DFT results

1. ordered Si0.375Ge0.625 (Pm), (010) in-plane biaxial strain of -1%: GGA-PBEsol strain-induced change in total energy 2.493 meV/atom, average in-plane stress (tensile positive) -1.821 GPa
2. Ge2InSbTe5 (Cm), (100) in-plane biaxial strain of +1.5%: SevenNet-0 (machine-learned potential) strain-induced change in total energy 2.649 meV/atom, average in-plane stress (tensile positive) 0.835 GPa
3. Ag5CuSn6 (P-3m1), (0001) in-plane biaxial strain of -1%: PBE+D3(BJ) (remark: doubtful) strain-induced change in total energy 2.027 meV/atom
4. ordered InP0.875As0.125 (Cm), (010) in-plane biaxial strain of -2%: GFN1-xTB (tight binding) strain-induced change in total energy 7.123 meV/atom, average in-plane stress (tensile positive) -2.130 GPa
5. BaPbZr2O6 (Amm2), (001) in-plane biaxial strain of +1.2%: GGA-PBEsol strain-induced change in total energy 3.703 meV/atom, average in-plane stress (tensile positive) 3.473 GPa
6. SnGeSi4N8 (Pm), (001) in-plane biaxial strain of +1.5%: PET-MAD-S 1.6 (machine-learned potential) strain-induced change in total energy 5.648 meV/atom, average in-plane stress (tensile positive) 5.233 GPa
7. Sc2GaAl3N6 (Cm), under uniaxial strain of +2% in the [001] direction: SevenNet-l3i5 (machine-learned potential) strain-induced change in total energy 2.810 meV/atom, longitudinal stress in uniaxial tension (+) or compression (−) 3.740 GPa
8. ordered Sn0.5Ge0.5O2 (P2_1/c), (100) in-plane biaxial strain of +0.75%: GGA-PBE strain-induced change in total energy 0.959 meV/atom, average in-plane stress (tensile positive) 2.130 GPa